r2SCAN+rVV10 predicts that an unsupported (101) nanosheet comprising 6 cationic layers of t-ZrO₂ (P42/nmc) (Miller indices based on a 3.6 × 3.6 × 5.2 Å unit cell, unpassivated, 1 Sr_Zr + 1 V_O per 45 Å² cell, Sr in the first subsurface cation layer) (remark: this method missed its lab check; the doped film is only metastable with the dopants in the middle) has a segregation energy from the film's middle (negative if favorable) of -0.776 eV per Sr.